Calculated properties

formula	space group	functional	volume per atom [Å^3/atom]
C18H10ClN3O3	#2	r²SCAN+rVV10	10.6